Relaxed structures from a DFT study of the reaction CH3OH* + Cl* → CH3O* + HCl* on Mo(110) precovered with 5.3 Cl per nm²

They can include metastable forms and reference structures, such as a clean host or a free molecule. Learned potentials proposed many of the starting structures, and made any amorphous part.

A slab (Cl6Mo64), relaxed in rev-vdW-DF2 with the first 32 atoms held:
70
Lattice="10.9074 0 0 -3.6358 10.2836 0 0 0 25" pbc="T T F"
Mo 0 0 6
Mo 2.727 0 6
Mo 5.454 0 6
Mo 8.181 0 6
Mo -0.909 2.571 6
Mo 1.818 2.571 6
Mo 4.545 2.571 6
Mo 7.272 2.571 6
Mo -1.818 5.142 6
Mo 0.909 5.142 6
Mo 3.636 5.142 6
Mo 6.363 5.142 6
Mo -2.727 7.713 6
Mo 0 7.713 6
Mo 2.727 7.713 6
Mo 5.454 7.713 6
Mo 0.909 1.285 8.226
Mo 3.636 1.285 8.226
Mo 6.363 1.285 8.226
Mo 9.089 1.285 8.226
Mo 0 3.856 8.226
Mo 2.727 3.856 8.226
Mo 5.454 3.856 8.226
Mo 8.181 3.856 8.226
Mo -0.909 6.427 8.226
Mo 1.818 6.427 8.226
Mo 4.545 6.427 8.226
Mo 7.272 6.427 8.226
Mo -1.818 8.998 8.226
Mo 0.909 8.998 8.226
Mo 3.636 8.998 8.226
Mo 6.363 8.998 8.226
Mo -0.895 2.561 10.433
Mo 6.376 5.132 10.413
Mo 0.014 0 10.479
Mo 5.454 0.001 10.483
Mo 8.175 0.014 10.455
Mo 1.822 2.559 10.479
Mo 4.544 2.586 10.452
Mo 7.278 2.575 10.471
Mo 0.894 5.143 10.454
Mo 3.627 5.15 10.486
Mo 9.088 5.134 10.471
Mo 0 7.712 10.484
Mo 2.739 7.704 10.451
Mo 5.443 7.718 10.486
Mo 8.166 7.708 10.453
Mo -0.895 10.274 10.463
Mo 0.827 1.342 12.589
Mo 6.331 1.307 12.587
Mo 2.674 3.855 12.582
Mo 8.136 3.888 12.556
Mo -0.939 6.449 12.587
Mo 4.63 6.367 12.554
Mo 0.947 8.972 12.574
Mo 6.346 9.047 12.583
Mo 9.107 1.239 12.661
Mo 3.649 1.283 12.723
Mo 5.472 3.805 12.655
Mo 0.05 3.855 12.663
Mo 1.816 6.423 12.73
Mo 7.326 6.428 12.655
Mo -1.811 8.987 12.724
Mo 3.64 9.001 12.73
Cl 7.571 0.551 14.6
Cl 3.942 3.126 14.593
Cl 0.185 5.534 14.601
Cl 3.444 7.205 14.561
Cl 7.458 8.096 14.593
Cl -0.245 9.814 14.583
